First-principles data

Within r²SCAN, trigonal Ra3Si6O12N2 [P-3, no. 147] is found to have a density-of-states mass of conduction electrons of 0.42 m₀, an electron effective density of states (Nc) at 300 K of 6.7e+18 cm⁻³, a splitting between the lowest and second-lowest conduction bands of 1.79 eV, an effective mass of holes of 2.8 m₀, a hole density-of-states effective mass of 3.8 m₀ and a VB effective density of states at 300 K of 1.8e+20 cm⁻³.